Simulation summary

Formula	System	Functional	Remark	Result
H_i near the interfaces of the HfO2/SiO2/Si(110) stack	6.5 Å into the Si from interface 1, the upper (110) face of Si against SiO2, bonded to 2 Si at charge +1, bonded to 1 Si at charge -1	HSE	one site in one model	net spin moment of the cell at charge +1 0.00 μ_B; shortest bond length of the H atom, to Si, charge state +1 1.587 angstrom; intrinsic atomic orbital (IAO) partial charge of H in charge state +1 -0.13 e
Si on Ga's site with added H near the interface of pseudomorphic Al0.25Ga0.75N on GaN(0001)	4.2 Å into the Al0.25Ga0.75N from interface 1, the Ga face, (0001), of GaN against Al0.25Ga0.75N	HSE	one site in one model	net spin moment of the cell at charge 0 0.00 μ_B
interstitial oxygen near the 4H-SiC(11-20)/SiO2 interface	0.6 Å into the amorphous SiO2 from interface 1, bonded to 2 Si at charge +2, bonded to 2 Si at charge -2	HSE	one site in one model; the defect moves or rebonds away from this site	net spin moment of the cell at charge 0 0.00 μ_B; shortest bond length of the O atom, to Si, charge state 0 1.623 angstrom; intrinsic atomic orbital (IAO) partial charge of O in charge state 0 -0.89 e
an O vacancy near the interface of Al2O3 on In-terminated InP(001)	1.1 Å into the amorphous Al2O3 from interface 1, the upper cation-terminated (001) face of InP against Al2O3, at a site bonded to 2 Al + 1 In	HSE	one site in one model	net spin moment of the cell at charge +2 0.00 μ_B; shortest Al-In internuclear distance across the vacancy with the defect in charge state +2 4.43 angstrom
V_As–O complex near the interface of Al2O3 with As-terminated In0.5Ga0.5As(001)	1.1 Å into the In0.5Ga0.5As from interface 1, the upper As-terminated (001) face of In0.5Ga0.5As against Al2O3	HSE	one site in one model	net spin moment of the cell at charge +1 0.00 μ_B; shortest bond length of the O atom, to Al, charge state +1 1.706 angstrom; intrinsic atomic orbital (IAO) partial charge of O in charge state +1 -0.92 e
S on N's site with added H near the interface of SiO2 on the polar faces of GaN	3.9 Å into the GaN from interface 1, the Ga face, (0001), of GaN against SiO2	HSE	one site in one model	net spin moment of the cell at charge +1 1 μ_B; Hirshfeld spin on the main spin-bearing atom, Ga, q = +1 0.34 μ_B
adatom of Ni on free-standing pentagonal monolayer PdS2	-	HSE	such sites, shapes and spins missed their lab check	total spin magnetization for charge state +1 1 μ_B; nearest-neighbour Ni–S distance in charge state +1 2.35 angstrom; height of the Ni atom above the outermost atomic plane (q = +1) 0.86 angstrom; Bader charge on Ni (q = +1) 0.59 e; total spin magnetization for charge state 0 2 μ_B; nearest-neighbour Ni–S distance in charge state 0 2.09 angstrom
a regular Si atom (as a self-trapping site) near the interface of SiO2 on Si(110)	4.0 Å into the amorphous SiO2 from interface 2, at a site bonded to 4 O	HSE	one site in one model	net spin moment of the cell at charge 0 0.00 μ_B
Ge dangling bond backed by Si_2Ge, with added F, in the interface region of SiO2 on a strain-relaxed Si0.5Ge0.5(001) substrate	0.5 Å into the Si0.5Ge0.5 from interface 2	HSE	one site in one model	net spin moment of the cell at charge +2 0.00 μ_B; shortest bond length of the F atom, to Ge, charge state +2 1.760 angstrom; intrinsic atomic orbital (IAO) partial charge of F in charge state +2 -0.54 e
F_i near the a-HfO2/a-In3GaZn2O8 interface	0.6 Å into the amorphous HfO2 from interface 2, bonded to 1 Hf at charge +1, bonded to 2 Hf at charge -1	HSE	one site in one model	net spin moment of the cell at charge -1 0.00 μ_B; shortest bond length of the F atom, to Hf, charge state -1 2.067 angstrom; intrinsic atomic orbital (IAO) partial charge of F in charge state -1 -0.53 e
Si vacancy near the interface of nitrided SiO2 on Si0.75Ge0.25(110) strained to Si	8.5 Å into the Si0.75Ge0.25 from interface 1, at a site bonded to 3 Ge + 1 Si	HSE	one site in one model	net spin moment of the cell at charge -3 1 μ_B; shortest Si-Ge internuclear distance across the vacancy with the defect in charge state -3 3.11 angstrom; Hirshfeld spin on the main spin-bearing atom, Si, q = -3 0.30 μ_B
near-interface H interstitial in Si3N4/Si(111)	4.1 Å into the Si from interface 2, bonded to 2 Si at charge +1, bonded to 1 Si at charge -1	HSE	one site in one model	net spin moment of the cell at charge 0 1 μ_B; shortest bond length of the H atom, to Si, charge state 0 1.624 angstrom; intrinsic atomic orbital (IAO) partial charge of H in charge state 0 -0.10 e; Hirshfeld spin on the main spin-bearing atom, Si, q = 0 0.24 μ_B